Computed values

Calculations on the formation of [Ti(H2PO4)(H2O)5]²⁺ from [Ti(H2O)6]³⁺ and H2PO4⁻ in aqueous solution with release of H2O (ligand, in any protonation state: phosphate) with r2SCAN-D4/SMD//B3LYP-D4 with 12 explicit outer waters (remark: the same calculation in ωB97M-V/SMD missed its lab check; the method's mean absolute error on like measurements is 2.9 log units) yield a log10 of the binding constant at 25 °C of -0.8. With rev-vdW-DF2//r2SCAN+rVV10, we obtain for the removal of one surface atom as Nb(g) on initially bare Nb(110), after adsorbing 26.1 H per nm² (0.92 nm² cell) (remark: not checked against measurements; an upper bound) a removal energy (at the easiest site found, with any ligands taken from the surface) of 9.03 eV. With PBEsol ΔSCF on r2SCAN geometries, we obtain for a defect pair of Be incorporated on the Ga sublattice and Se incorporated on the As sublattice (Be(Ga)–Se(As)) in ZB gallium(III) arsenide (charge 0, atom: Se with 1 Be at 2.39 Å and 3 Ga at 2.55 Å, part of the defect) (remark: such values missed their lab check, which had only other elements; one k-point can split like atoms by about 0.3 eV) a core-level Se 3d binding-energy shift (relative to Se on As's site at charge +1) of -0.29 eV. Calculations on Al on Ga's site next to B on Ga's site in wurtzite GaN (space group P63mc) (charge +1, Cs symmetry, local vibrational mode: the 8th highest of 10 found about its light atoms, in a phonon gap) with DFT (r2SCAN) (remark: its lab check passed, but had no case like this; further local modes may be missing) yield an isotope shift of the harmonic wavenumber (¹⁰B in place of ¹¹B at the defect's B) of 3.5 cm-1. With r2SCAN with half a core hole, we obtain for an O atom (neighbours Ga at 1.87 Å (which has 4 O), Ga at 1.92 Å (4 O), In at 2.15 Å (6 O)) in amorphous In-Ga-Zn-O (In:Ga:Zn = 2:1:1) (defect-free, quenched sample 7, 1 eV broadening, energy scale calibrated to ZnO's measured peak) (remark: not checked against measurements; a learned potential made the glass) a peak cross-section of the O K-edge absorption (1st of 2 peaks) of 1.24 Mb and a peak cross-section of the O K-edge absorption (2nd of 2 peaks) of 1.02 Mb. Calculations on V_O near the a-Al2O3/1L-WSe2 interface (1.7 Å into the amorphous Al2O3 from interface 1, total charge 0, reaction: the O vacancy + H2 → 2 H on its cations) with HISS (remark: one path at one site in one model; an end point may not be fully relaxed; may include a change elsewhere in the stack; not checked against measurements) yield a forward barrier of 1.17 eV, a reverse barrier of 1.91 eV and a reaction energy (final less initial state) of -0.74 eV. Calculations on substitutional Mg on an Al site near the amorphous Al2O3/amorphous InGaZnO4 interface (0.5 Å into the amorphous Al2O3 from interface 2, at a site bonded to 4 O) with hybrid DFT (HSE06) (remark: one site in one model; involves a charge at which the stack's own anions bond to each other; not converged with the cell's size; this method missed its lab check) yield an effective correlation energy U (charge 0) of -0.07 eV. Calculations on N on O's site next to Ti on Hf's site in HfZrO4 (space group Pc) (polar orthorhombic phase, Hf and Zr in alternate (001) planes, charge 0, spin 1/2, on the O site with 2 Hf and 1 Zr at a mean 2.11 Å, about C1 symmetry, nucleus: Hf with 6 O at 2.03 to 2.27 Å and 1 N at 2.26 Å, 2.26 Å from the atom with the most spin) with hybrid DFT (HSE06) (remark: hardly checked against measurements for such a metal; this charge is never the stable one; the isotropic part lacks core polarization) yield an isotropic ¹⁷⁷Hf hyperfine coupling a of -15.2 MHz and an axial ¹⁷⁷Hf hyperfine coupling b (A∥ = a + 2b) of -0.50 MHz. Calculations on a C atom (bonded to H and 2 C; one of 2 alike) of intact adsorbed ScCp3 on bare Cu(111) (coverage 1.14 per nm²) with PBEsol ΔSCF on r2SCAN+rVV10 geometries (remark: its lab check passed, but had no case like this; partly dissociated, with a bond stretched by over 18%) yield a core-level C 1s binding energy (from the Fermi level, calibrated to one measured line) of 284.25 eV. With r2SCAN on HSE06 geometries, we obtain for a defect pair of Hf incorporated on the Si sublattice and N incorporated on the O sublattice (Hf(Si)–N(O)) in quartz (silicon dioxide) (space group P3221, trigonal) (charge +1, spin 1, about C1 symmetry, nucleus: Hf with 5 O at 1.88 to 2.86 Å and 1 N at 2.33 Å, part of the defect, 2.33 Å from the atom with the most spin) (remark: the isotropic part lacks core polarization) an isotropic ¹⁷⁷Hf hyperfine coupling a of -25.9 MHz and an axial ¹⁷⁷Hf hyperfine coupling b (A∥ = a + 2b) of -0.49 MHz. Calculations on carbon substituted for silicon near the interface of SiO2 with the (11-20) face of 4H-SiC (2.0 Å into the amorphous SiO2 from interface 2, at a site bonded to 1 C + 3 O) with hybrid DFT (HSE06) (remark: one site in one model) yield a net spin moment (charge state 0) of 0.00 μB, a length of the C atom's shortest bond, to O (charge state 0) of 1.280 Å and an intrinsic atomic orbital (IAO) charge of the C atom (charge state 0) of 0.81 e. Calculations on SiH3SiHSiH3 on CoSi2(111), Si termination, precovered with 3.4 (EtCp) per nm² (1.49 nm² cell) with rev-vdW-DF2 (remark: an adsorbate has partly split; the layer has a lower arrangement that the search missed) yield a net Bader charge on the adsorbate of -0.03 e, a work function change on adsorption of 0.12 eV and a highest harmonic wavenumber of the adsorbate of 2160 cm-1. Calculations on an O atom (bonded to H and C, and to 2 Mo of the surface) of intact adsorbed tBuOH on bare Mo(110) (coverage 0.89 per nm²) with r2SCAN+rVV10 yield a bond length O-H of 0.98 Å, a bond length O-C of 1.51 Å, a shortest bond length O-Mo (to the surface) of 2.36 Å, a longest bond length O-Mo (to the surface) of 2.40 Å and a height above the adsorbate-free surface's top heavy atom of 2.0 Å. With RPBE on r2SCAN geometries, we obtain for vanadium in place of an tantalum atom in amorphous Ta2N (mean over sites) (remark: not checked against measurements; a learned potential made the glass) a substitution energy (against bulk V and bulk Ta) of -0.17 eV. With HSE06 (relaxed in HSE06), we obtain for interstitial O in amorphous InGaZnO4 (cooled at 3 K/ps) (remark: a learned potential made the glass; not checked against measurements; it may sooner change its charge at most sites; a lower hop is often missed) a standard deviation over sites of the lowest single-hop barrier (charge 0, the O-O bond passes to another pair of O) of 0.26 eV. Calculations on the elementary step HCHO* → CH2* + O* on the Al/Cu-terminated θ-CuAl2(101) surface with RPBE//rev-vdW-DF2 (remark: not checked against measurements) yield a reaction energy (each species adsorbed separately) of -1.03 eV. Calculations on polar orthorhombic (Pca21) Hf0.5Zr0.5O2 with Ta on 12.5% of the cation sites and N on 6.25% of the anion sites (stress-free, one quasi-random Hf14Zr14Ta4O60N4 cell, single domain, axis 1 the long one and 3 along the polarization as counted from fluorite) with DFT-PBEsol (remark: not checked against measurements) yield an elastic constant C44 of 86 GPa, an elastic constant C55 of 89 GPa and an elastic constant C66 of 127 GPa. With r2SCAN ΔSCF on r2SCAN+rVV10 geometries, we obtain for a Si atom (bonded to 2 F and H, and to 3 Ru of the surface) of intact adsorbed SiF2 on Ru(0001), with a full layer of H in fcc hollows (coverage 0.99 per nm²) (remark: not checked against measurements; a bond of the surface opens) a core-level Si 2p3/2 binding-energy shift (relative to Si bonded to 2 F in gaseous SiF2, after adding the adsorbate-free surface's work function) of -4.01 eV, an initial-state part of the Si 2p3/2 shift (relative to Si bonded to 2 F in gaseous SiF2, after adding the adsorbate-free surface's work function) of 0.13 eV and a final-state (screening) part of the Si 2p3/2 shift (relative to Si bonded to 2 F in gaseous SiF2, after adding the adsorbate-free surface's work function) of -4.14 eV. With HSE06 at r2SCAN's lattice, we obtain for a defect pair of Al incorporated on the Si sublattice and a vacant N site (Al(Si)–Va(N)) in beta-silicon nitride (space group P63/m, hexagonal) (charge -1, Cs symmetry) a mean distance from Al to 3 N neighbours (for the defect's Al) of 1.883 Å. With LAK + Boltzmann transport with a constant mean free path, we obtain for PtMg3 (space group P63cm, hexagonal) (r2SCAN structure) (remark: the same calculation in r2SCAN missed its lab check; may not be converged) an ordinary weak-field Hall coefficient at 295 K (negative if electron-like) (field along a) of 0.544 ×10⁻¹⁰ m³/C, an ordinary weak-field Hall coefficient at 295 K (negative if electron-like) (field along c) of 0.050 ×10⁻¹⁰ m³/C and an ordinary weak-field Hall coefficient at 295 K (negative if electron-like) (averaged over directions) of 0.379 ×10⁻¹⁰ m³/C. Calculations on a freestanding [100]-oriented nanowire, 0.45 nm in diameter, of zirconium mononitride (ZrN) (space group Fm-3m, cubic) (6 atoms per repeat, as Zr3N3, 300 K, current along the wire) with RPBE on rescaled r2SCAN geometries (remark: not checked against measurements; run without spin, though it may be magnetic) yield a ballistic conductance (Fermi level shifted by -0.2 eV) of 1.00 G₀, a ballistic conductance (Fermi level shifted by -0.1 eV) of 1.02 G₀, a ballistic conductance (Fermi level shifted by +0.1 eV) of 1.98 G₀ and a ballistic conductance (Fermi level shifted by +0.2 eV) of 2.00 G₀. Calculations on a Ga atom (bonded to 5 O; to 4 O without the defect; 3.69 Å from the defect) at an O vacancy with one H 2.9 Å away (charge -1; as H on metal; the missing O was bonded to 2 In and 2 Ga; the metals nearest to the vacant site are Zn at 0.9 Å, In at 2.2 Å, In at 2.4 Å, Ga at 2.6 Å and Zn at 3.4 Å) in amorphous In-Ga-Zn oxide (In:Ga:Zn = 2:3:1) with DFT (r2SCAN) (remark: such values missed their lab check; a learned potential made the glass; metals trap two of the electrons, and in HSE06 such forms are almost never as stable as charge +1) yield a quadrupole coupling C_Q of ⁷¹Ga of -25.1 MHz and a field-gradient asymmetry η of 0.89. With harmonic transition-state theory on RPBE//rev-vdW-DF2, we obtain for the reaction Al(C2H5)(dmap)* → Al(C2H5)* + dmap* on Al-terminated Ni2Al3(10-11) (dmap: 1-dimethylamino-2-propoxide) (remark: DFT didn't follow the whole path) a log10 of the forward rate constant in s⁻¹ (200 °C) of 4.5, a log10 of the forward rate constant in s⁻¹ (300 °C) of 6.0, a log10 of the forward rate constant in s⁻¹ (400 °C) of 7.0 and a log10 of the backward rate constant in s⁻¹ (300 °C, per site at unit coverages) of 3.2. With hybrid DFT (HSE06), we obtain for Mn on W's site beside O on Se's site in free-standing monolayer 2H-WSe2 (remark: such values missed their lab check) a transition level above valence band (-1/-2) of 2.20 eV, a transition level below conduction band (-1/-2) of -0.13 eV and a transition level relative to the vacuum level (-1/-2) of -3.27 eV.